## La₂CuTiSe₅ (Cmc2₁)
DFT (r2SCAN) results
electron effective mass mn* (density of states): 1.7 m_0
effective DOS Nc (T = 300 K): 5.6e+19 cm^-3
spacing of the two lowest conduction bands in the spin channel of the CBM: 0.00 eV
hole mass: 3.8 m_0
mdh*: 6.6 m_0
NV (300 K): 4.3e+20 cm^-3

## TlMoCl₅ (P-1)
r2SCAN+U+rVV10 results
electron effective mass mn* (density of states): 1.6 m_0
effective DOS Nc (T = 300 K): 5e+19 cm^-3
spacing of the two lowest conduction bands in the spin channel of the CBM: 0.06 eV
exchange splitting between the conduction band minima of the two spin channels: 1.27 eV
hole mass: 1.8 m_0
mdh*: 2.3 m_0

## C₁₄H₁₄N₂O₃ (P-1)
r2SCAN+rVV10 results
electron effective mass mn* (density of states): 6.6 m_0
effective DOS Nc (T = 300 K): 4.3e+20 cm^-3
spacing of the two lowest CBs: 0.14 eV
hole mass: 3.1 m_0
mdh*: 5.7 m_0
NV (300 K): 3.4e+20 cm^-3

## NaLiGa2Si4O12 (C2)
DFT (r2SCAN) results
electron effective mass mn* (density of states): 0.45 m_0
effective DOS Nc (T = 300 K): 7.5e+18 cm^-3
spacing of the two lowest CBs: 2.54 eV
hole mass: 3.8 m_0
mdh*: 5.7 m_0
NV (300 K): 3.4e+20 cm^-3

## Sb2O2(Se2O5)(SeO3)2 (Pc)
DFT (r2SCAN) results
electron effective mass mn* (density of states): 2.0 m_0
effective DOS Nc (T = 300 K): 7e+19 cm^-3
spacing of the two lowest CBs: 0.02 eV
hole mass: 3.4 m_0
mdh*: 6.1 m_0
NV (300 K): 3.8e+20 cm^-3

## C₂H₃N₃O₄SZn (P-1)
r2SCAN+rVV10 results
electron effective mass mn* (density of states): 10 m_0
effective DOS Nc (T = 300 K): 8.3e+20 cm^-3
spacing of the two lowest CBs: 0.01 eV
hole mass: 18 m_0
mdh*: 8.6 m_0
NV (300 K): 6.3e+20 cm^-3

## Li₄Mn₃FeO₈ (R-3m)
r2SCAN+U results
electron effective mass mn* (density of states): 6.8 m_0
effective DOS Nc (T = 300 K): 4.4e+20 cm^-3
spacing of the two lowest conduction bands in the spin channel of the CBM: 0.12 eV
exchange splitting between the conduction band minima of the two spin channels: 1.49 eV
hole mass: 1.8 m_0
mdh*: 1.1 m_0

## AgSbSe₂ (C2/c)
r2SCAN+rVV10 results
electron effective mass mn* (density of states): 1.4 m_0
effective DOS Nc (T = 300 K): 4.1e+19 cm^-3
spacing of the two lowest CBs: 0.00 eV
hole mass: 0.61 m_0
mdh*: 1.6 m_0
NV (300 K): 5.3e+19 cm^-3

## C₁₅H₁₃BrO₅S (P-1)
r2SCAN+rVV10 results
electron effective mass mn* (density of states): 14 m_0
effective DOS Nc (T = 300 K): 1.3e+21 cm^-3
spacing of the two lowest CBs: 0.35 eV
hole mass: 4.7 m_0
mdh*: 5.2 m_0
NV (300 K): 3e+20 cm^-3

## K₅NaF₆ (C2/m)
DFT (r2SCAN) results
electron effective mass mn* (density of states): 0.55 m_0
effective DOS Nc (T = 300 K): 1e+19 cm^-3
spacing of the two lowest CBs: 2.61 eV
hole mass: 8.8 m_0
mdh*: 22 m_0
NV (300 K): 2.5e+21 cm^-3

## BaBS₃ (P1)
r2SCAN+rVV10 results
electron effective mass mn* (density of states): 1.6 m_0
effective DOS Nc (T = 300 K): 5.1e+19 cm^-3
spacing of the two lowest CBs: 0.43 eV
hole mass: 2.0 m_0
mdh*: 2.2 m_0
NV (300 K): 8.5e+19 cm^-3

## ReF₇ (P-1)
r2SCAN+rVV10 results
electron effective mass mn* (density of states): 11 m_0
effective DOS Nc (T = 300 K): 9.5e+20 cm^-3
spacing of the two lowest CBs: 0.01 eV
hole mass: 29 m_0
mdh*: 23 m_0
NV (300 K): 2.7e+21 cm^-3